We ran harmonic transition-state theory on RPBE//rev-vdW-DF2 on the reaction SiN(CH3)2* + H* → HN(CH3)2* + Si* on Si-terminated C54-TiSi2(111) (remark: the saddle is only one stage's, and another may be higher; DFT didn't follow the whole path) and found that its common logarithm of the rate constant of the forward reaction in s⁻¹ per site, at 200 °C and unit coverages is 1.5, its common logarithm of the rate constant of the forward reaction in s⁻¹ per site, at 300 °C and unit coverages is 3.4 and its common logarithm of the rate constant of the forward reaction in s⁻¹ per site, at 400 °C and unit coverages is 4.8.